Simulation summary

Q: What does r²SCAN give for Sr2TiRuO6 [P4/mbm, No. 127] (remark: the magnetic order is undecided)?
A: The magnetization M is 0.2 Bohr magnetons per atom.